Q: What does r2SCAN give for TiIrZn2 (No. 225)?
A: The ΔE_f is -0.42 eV atom⁻¹.

Q: What does r2SCAN give for Sc12Co5In (No. 71)?
A: The ΔE_f is -0.24 eV atom⁻¹.

Task: estimate the r2SCAN result for LaCo5P3 (No. 63).
Answer: ΔE_f -0.72 eV atom⁻¹

Q: What does r2SCAN give for orthorhombic CdSnO3?
A: The ΔE_f is -1.64 eV atom⁻¹.

Task: estimate the HSE06 result for Cu2GaBSe4 (No. 82).
Answer: ΔE_f -0.43 eV atom⁻¹

Task: estimate the r2SCAN result for KNF5 (P-1).
Answer: ΔE_f -1.16 eV atom⁻¹

Q: What does r2SCAN+rVV10 give for BaHg3Bi2 (No. 12)?
A: The ΔE_f is -0.39 eV atom⁻¹.

Task: estimate the r2SCAN result for Ta44PdB90 (No. 12).
Answer: ΔE_f -0.66 eV atom⁻¹